β-Si3N4(10-10) with 4.5 NH2 and 4.5 NH per nm², band of the scissor of NH2 bonded to Si (6 modes per cell), 1.3 nm² cell | GGA-PBEsol (remark: such values missed their lab check in r2SCAN+rVV10) | intensity-weighted band centre (harmonic) 1515 cm-1